DFT (PBEsol) predicts that monoclinic rubidium silver mercury telluride RbAgHgTe₂ (space group C2/m) (remark: without LO-TO splitting) has an ω_max(Γ) of 151 cm-1.